Simulation summary

DFT-PBEsol predicts that LaInCaTe₃ (lanthanum indium calcium telluride) in Cmcm, no. 63 has a hole effective mass (harmonic mean over directions) of 0.441 m0.
rVV10 gives C₁₀Mn₂O₁₀Zn in P1̄, no. 2 a hole effective mass (harmonic mean over directions) of 4.574 m0, a polycrystalline shear modulus in the Voigt-Reuss-Hill approximation of 6.42 GPa, a VRH Young's modulus of 16.41 GPa and an isotropic Poisson ratio (VRH) of 0.278.
mBJ predicts that In2Si2O7 in P21/m (on the lattice of Y2Si2O7) (remark: doubtful) has a hole effective mass (harmonic mean over directions) of 7.944 m0.
HSE06+D3(BJ) gives C₂CdN₂Se₂ in P2₁/c, no. 14 (remark: doubtful) a hole effective mass (harmonic mean over directions) of 1.141 m0.
r2SCAN+D3(BJ) gives CCuNO in P2₁/m, no. 11 ((001)-plane biaxial strain: +1.5%) (remark: doubtful) a hole effective mass (harmonic mean over directions) of 1.622 m0.
DFT-PBEsol predicts that Na₆O₇Si₂ in P2/c, no. 13 (under biaxial strain of +2% in the (001) plane, other dimensions fixed) (remark: doubtful) has a hole effective mass (harmonic mean over directions) of 7.008 m0.
r2SCAN+D3(BJ) predicts that Mg₂Al₂Se₅ (magnesium aluminum selenide) in P3̄m1, no. 164 (external pressure of 1 GPa) has a hole effective mass (harmonic mean over directions) of 0.684 m0.
rVV10 gives C₁₉H₁₄F₆N₂ in P1̄, no. 2 (remark: doubtful: the cell isn't fully relaxed) a hole effective mass (harmonic mean over directions) of 4.934 m0.
r2SCAN+rVV10 predicts that CSe₂ in Pa3̄, no. 205 (external pressure of 2 GPa) has a hole effective mass (harmonic mean over directions) of 0.849 m0.
rVV10 gives C4H15B11Br6Pb in P-1 (remark: doubtful) a hole effective mass (harmonic mean over directions) of 4.080 m0.
SCAN gives B₂O₄Sr in Cccm, no. 66 (in the unit cell of CaB₂O₄) a hole effective mass (harmonic mean over directions) of 1.374 m0 and a median optical transition energy of 14.82 eV.
r2SCAN+D3(BJ) predicts that C10H7N3 in P-1 (-1.2% biaxial strain in the (010) plane) (remark: doubtful) has a hole effective mass (harmonic mean over directions) of 8.706 m0.
WC gives AlBN₂ in P4̄m2, no. 115 (under biaxial strain of +3% in the (110) plane, other dimensions fixed) a hole effective mass (harmonic mean over directions) of 0.827 m0.
DFT-PBEsol predicts that Mg₄SSe₂Te in C222, no. 21 (uniaxial [001] strain of -0.8%) has a hole effective mass (harmonic mean over directions) of 1.262 m0, an energy difference ΔE with respect to the unstrained lattice of 0.122 meV atom⁻¹ and a uniaxial stress (tension positive) of -0.173 GPa.
mBJ gives MgTaVO₆ (magnesium tantalum vanadium oxide) in Cm, no. 8 (remark: doubtful) a hole effective mass (harmonic mean over directions) of 2.799 m0.
DFT-r2SCAN gives Ba2In2O5 in Ima2 (-1% biaxial strain in the (001) plane) (remark: doubtful) a hole effective mass (harmonic mean over directions) of 0.714 m0.